First-principles data

Task: estimate the r²SCAN result for In3Al2P4Sb in R3m.
Answer: length of lattice vector a 4.131 Å, c-axis length 51.18 Å, theoretical density 4.242 g/cm3, mean nearest-neighbor separation 2.498 Å, minimum first-shell coordination distance d_min of Sb 2.645 Å and longest Sb–neighbour distance in the first coordination sphere 2.704 Å

Task: estimate the r²SCAN result for PdPbF6 in R-3 (biaxial ε∥ = -2%, (0001) plane) (remark: doubtful: two programs disagree under PBEsol).
Answer: length of lattice vector a 5.203 Å, c-axis length 15.44 Å and out-of-plane strain ε⊥ for the (0001) orientation 1.764 %